Calculated properties

* regular Si–O bond near the SiO$_2$/GaN(1$\bar{1}$00) interface, 1.3 Å into the amorphous SiO2 from interface 1, total charge 0, reaction: Si-O + HF → Si-F + H-O: r²SCAN (remark: one path at one site in one model; not checked against measurements) IS energy referenced to the separated reactants, neutral site and gas-phase HF -0.04 eV, transition-state energy relative to the isolated neutral site and gas-phase HF 1.61 eV, final-state energy on the reaction path, measured from the unreacted neutral site and isolated HF 0.86 eV